Simulation summary

AgInCr4S8 thiospinel, (100) facet by r²SCAN → specific surface energy 0.6 J/m²